According to DFT (PBE), the HO-Si-CH₂-Si-NH₂ dimer structure has an ionisation energy of 3.94 eV.